At the PBEsol, on the structure from r2SCAN+rVV10 level, Ba2SbI (space group R-3m) shows an ε∞ (PBEsol) of 6.94.